First-principles data

According to B3PW91, rock-salt PbSe [No. 225] (pressure: 2 GPa) has a calculated smallest direct gap of 1.004 eV. Measurements on PbSe (rocksalt, Fm-3m) at ambient pressure find a smallest direct gap of 0.29 eV (300 K, direct).

At the PBEsol level, rhombohedral MgZnO₂ [No. 166] shows an electron effective mass of 0.27 electron masses.